Within r2SCANh, LiInSe₂ (I4₁/amd) is found to have a calculated largest gap near EF of 1.283 eV and a calculated energy separation between the highest filled and lowest empty states of 1.283 eV. When LiInSe2 (Pna21) is measured, the band gap is 2.83 eV (298 K).

Within r²SCAN, a neutral S_{Ag} center in YAgS₂ (P3m1) (36-atom supercell) (remark: doubtful: a label or description may not fit the structure that was computed) is found to have a mean outward relaxation of the nearest neighbours around the defect of -0.140 Å and a largest displacement of a host atom of 1.152 Å.

Within r²SCAN, a neutral V_{C} center in TiTa₂AlC₂ (P6₃/mmc) (48-atom supercell, elemental reference states) is found to have a formation enthalpy of 2.16 eV.

Within PBEsol+D4, AuInTe₂ (Pccm) (remark: doubtful: it relaxed to a cell whose proportions differ from the given one's by over 8%) is found to have a volume per atom of 29.2 Å³/atom.

Within optB88-vdW, Pb substituting for Ag in hcp Ag (P63/mmc) (1 in 36) (remark: doubtful: it includes the strain energy of another functional's geometry) is found to have a ΔE_sub of 0.30 eV.

Within HISS, the (100) surface plane of AgSn₅Sb₄ (I4/mmm) (film thickness 9.0 Å) is found to have a work function of 4.56 eV.

A neutral V_{Mn} center in FrMnSb (P4/nmm) (24-atom supercell, elemental reference states) was studied in PBEsol, where its formation enthalpy equals 0.63 eV.

Within SevenNet-0 (machine-learned potential), V2PdAu5 (I4/mmm) (remark: doubtful: the cell and its end members may not have kept one structure) is found to have an excess enthalpy over a mechanical mixture of Pm-3m VPd₃ and Pm-3m VAu₃ of -7.532 meV per atom.

Within HSE06, a neutral S vacancy (site 1 of 2) in Ge8S3Se5 (P1) (32-atom cell, from the pure elements) (remark: doubtful: it includes the strain energy of another functional's geometry) is found to have a formation enthalpy of 2.34 eV.

Ba2AuP (R-3m) was studied in PBEsol, where its Hill-averaged shear modulus GH equals 14.80 GPa, its E_VRH equals 38.07 GPa, its elastic stiffness coefficient c11 equals 52.69 GPa, its elastic stiffness coefficient c12 equals 17.43 GPa and its elastic stiffness coefficient c13 equals 23.98 GPa.

Within MS-PBEl, a neutral Bi_{Sb} center in Pt₂BiSb (P-6m2) (32-atom supercell, elemental reference states) (remark: doubtful: it includes the strain energy of another functional's geometry) is found to have a formation enthalpy of 0.29 eV.

Within HSE06, the (110) surface of NiBiTe (Pmn21) (12.7 Å film) (remark: doubtful: it includes the strain energy of another functional's geometry) is found to have an E_surf of 0.41 J/m2.